r2SCAN gives a (110) film of Hf3RhCu2 (about 9 Å thick ({110} on the underlying cubic axes), with Ni for the outermost Cu) a near-Fermi-level density of states (DOS, window half-width ≈ 0.2 eV) of 0.753 states/eV per atom.
rev-vdW-DF2 gives a substitutional N impurity at the S site (N_S) (site 6 of 7) in WTa3S7Se in Cm (1 in 21) a near-Fermi-level density of states (DOS, window half-width ≈ 0.4 eV) of 0.463 states/eV per atom.